PBEsol ΔSCF on r²SCAN+rVV10 geometries run on bare (001) surface of monoclinic HfO2, C atom (in CH3; bonded to 3 H, and to Hf of the surface) of reacted AlMe3 (split into C2H6Al (on Hf and O) and CH3 (on Hf)), at a coverage of 0.95/nm² (remark: its lab check passed, but had no case like this; the surface is metastable, as it has a lower form; other products may be lower) finished: C 1s XPS peak position on a binding-energy scale zeroed at the adsorbate-free surface's vacuum level and calibrated with one measured line = 288.33 eV
r²SCAN ΔSCF on r²SCAN+rVV10 geometries run on clean (110) surface of molybdenum, C atom (in C4H10Ga; bonded to 2 H, C and Ga, and to Mo of the surface) of reacted GaEt3 (split into C4H10Ga (on Mo) and C2H5 (on Mo)), at a coverage of 0.89/nm² (remark: its lab check passed, but had no case like this; other products may be lower) finished: binding energy of the C 1s photoemission line (zero at the Fermi level, calibrated using one measured line) = 283.70 eV
PBEsol ΔSCF on r²SCAN+rVV10 geometries run on α-cristobalite SiO2(101) surface with 4.9 single silanol groups per nm², C atom (in C6H19N3OTa; bonded to 3 H and N; one of 6 alike) of the adsorbed product of the step O-Ta(NMe2)4* + H2O → O-Ta(NMe2)3(OH)* + HNMe2 (earlier: Ta(NMe2)5 binds at O-H and loses NMe2 as HNMe2), at a coverage of 0.61/nm² (remark: its lab check passed, but had no case like this; the product may have lower forms) finished: C 1s XPS peak position on a binding-energy scale zeroed at the adsorbate-free surface's vacuum level and calibrated with one measured line = 291.23 eV
r²SCAN ΔSCF on r²SCAN+rVV10 geometries run on bare, unpassivated (110) RuAl, C atom (bonded to 3 H and C; 3.3 Å above the adsorbate-free surface's top heavy atom; one of 3 alike) of intact adsorbed Si(OEt)4, at a coverage of 1.00/nm² (remark: its lab check passed, but had no case like this; at best metastable, as a reacted form is lower) finished: binding energy of the C 1s photoemission line (zero at the Fermi level, calibrated using one measured line) = 284.81 eV
r²SCAN ΔSCF on r²SCAN+rVV10 geometries run on amorphous Al2O3 with 7.2 OH per nm², C atom (in C12H33HfN4; bonded to 3 H and C; 1.1 Å above the adsorbate-free surface's top heavy atom) of reacted Hf(NEtMe)4 (turned into C12H33HfN4 (with H from the slab, on O)), coverage 0.45 per nm² (remark: its lab check passed, but had no case like this; one small patch, and a learned potential made the glass; the surface is metastable, as it has a lower form; other products may be lower) finished: C 1s XPS peak position on a binding-energy scale zeroed at the adsorbate-free surface's vacuum level and calibrated with one measured line = 290.45 eV
PBEsol ΔSCF on r²SCAN+rVV10 geometries run on bare Si(100), with buckled dimers (p(2×2)), C atom (in C4H10Al; bonded to 3 H and C; one of 2 alike) of reacted AlEt3 (split into C4H10Al (on Si) and C2H5 (on Si)), coverage 0.85 per nm² (remark: its lab check passed, but had no case like this; other products may be lower) finished: C 1s XPS peak position on a binding-energy scale zeroed at the adsorbate-free surface's vacuum level and calibrated with one measured line = 289.43 eV
PBEsol ΔSCF on r²SCAN+rVV10 geometries run on hydroxylated monoclinic ZrO2(-111), with 4.5 bridging OH per nm², C atom (in C2F3O2; bonded to 2 O and C) of the adsorbed product of the step OH* + CF3COOH → O2CCF3* + H2O, coverage 0.75 per nm² (remark: its lab check passed, but had no case like this; the product may have lower forms; less sure, as electrons probably drifted into a level that the hole pulls down) finished: C 1s XPS peak position on a binding-energy scale zeroed at the adsorbate-free surface's vacuum level and calibrated with one measured line = 293.56 eV
RPBE ΔSCF on r²SCAN+rVV10 geometries run on clean (111) surface of iridium, C atom (in C4MoO4; bonded to O and Mo, and to Ir of the surface) of reacted Mo(CO)6 (split into C4MoO4 (on Ir) and 2 × CO (on Ir)), at a coverage of 0.98/nm² (remark: its lab check passed, but had no case like this; other products may be lower) finished: binding energy of the C 1s photoemission line (zero at the Fermi level, calibrated using one measured line) = 285.30 eV
r²SCAN ΔSCF on r²SCAN+rVV10 geometries run on gaseous tetrakis(tert-butoxo)hafnium (Hf(OtBu)4), C atom (bonded to O and 3 C; one of 4 alike), isolated molecule (remark: its lab check passed, but lacked some of these elements) finished: vacuum-referenced C 1s core-level binding energy calibrated against one experimental peak = 291.76 eV, C 1s XPS peak shift in binding energy, referenced to C with 4 bonded H neighbours in CH4 vapour = 0.92 eV, initial-state contribution to the C 1s core-level shift relative to C bonded to 4 H in gas-phase CH4 = 2.16 eV, final-state component ΔE_final of the C 1s shift from C bonded to 4 H in CH4 gas = -1.24 eV
r²SCAN ΔSCF on r²SCAN+rVV10 geometries run on bare, unpassivated (10-10) AlN, C atom (in C5H7O2; bonded to 3 H and C; C-C 1.53 Å) of reacted acetylacetone (enol) (split into C5H7O2 (on Al and N) and H (on N)), at a coverage of 1.08/nm² (remark: its lab check passed, but had no case like this; other products may be lower) finished: C 1s XPS peak position on a binding-energy scale zeroed at the adsorbate-free surface's vacuum level and calibrated with one measured line = 288.68 eV
PBEsol ΔSCF on r²SCAN+rVV10 geometries run on bare Rh(111), C atom (in CH3; bonded to 3 H, and to 3 Rh of the surface) of reacted ZnMe2 (split into CH3Zn (on Rh) and CH3 (on Rh)), coverage 1.01 per nm² (remark: its lab check passed, but had no case like this; other products may be lower) finished: binding energy of the C 1s photoemission line (zero at the Fermi level, calibrated using one measured line) = 284.14 eV
PBEsol ΔSCF on r²SCAN+rVV10 geometries run on (0001) surface of β-Si3N4 with NH2 and NH coverages of 6.0 and 6.0 nm⁻², C atom (in C9H21O3Ti; bonded to 3 H and C; one of 6 alike) of the adsorbed product of the step N-H* + Ti(OiPr)4 → N-Ti(OiPr)3* + iPrOH, at a coverage of 0.67/nm² (remark: its lab check passed, but had no case like this; the product may have lower forms) finished: C 1s XPS peak position on a binding-energy scale zeroed at the adsorbate-free surface's vacuum level and calibrated with one measured line = 289.18 eV
r²SCAN ΔSCF on r²SCAN+rVV10 geometries run on Ru(0001), with a quarter layer of O in hcp hollows (2×2), C atom (in C5O5W; bonded to O and W; one of 3 alike) of reacted W(CO)6 (split into C5O5W (on Ru) and CO (on Ru)), coverage 0.99 per nm² (remark: its lab check passed, but had no case like this; other products may be lower) finished: binding energy of the C 1s photoemission line (zero at the Fermi level, calibrated using one measured line) = 285.73 eV
RPBE ΔSCF on r²SCAN+rVV10 geometries run on bare, unpassivated (100) TiN, C atom (in C5H2F5O2; bonded to 3 F and C) of reacted hexafluoroacetylacetone (enol) (split into C5H2F5O2 (on Ti) and F (on Ti)), at a coverage of 0.86/nm² (remark: its lab check passed, but had no case like this; other products may be lower) finished: binding energy of the C 1s photoemission line (zero at the Fermi level, calibrated using one measured line) = 291.87 eV
RPBE ΔSCF on r²SCAN+rVV10 geometries run on clean (110) surface of tungsten, C atom (bonded to 3 H and C, and to W of the surface; one of 2 alike) of intact adsorbed acetylacetone (enol), at a coverage of 0.88/nm² (remark: its lab check passed, but had no case like this) finished: binding energy of the C 1s photoemission line (zero at the Fermi level, calibrated using one measured line) = 284.97 eV